With PBEsol on HSE06 geometries, we obtain for the vacancy-fluorine pair (V_O–F_O) in monoclinic zirconia (charge 0, spin 1/2, on the O site with 4 Zr at a mean 2.21 Å and the O site with 3 Zr at a mean 2.09 Å, about C1 symmetry, nucleus: Zr with 7 O at 2.04 to 2.29 Å, 5.81 Å from the atom with the most spin) (remark: hardly checked against measurements for such a metal; much of the isotropic part may be the PAW potential's error; the isotropic part is numerically unsure by about 3 MHz; the orbital term is left out, and may be large; the isotropic part lacks core polarization) a ⁹¹Zr isotropic hyperfine coupling constant of -10.0 MHz.